Computed values

B3LYP-D4/C-PCM with no outer waters predicts that aqueous [Ce(OH)(H2O)7]²⁺ (dodecahedral, doublet) has a r(Ce-OH) of 2.184 Å, a min. Ce–water bond length of 2.591 Å and a length of the longest cerium–water bond of 2.712 Å.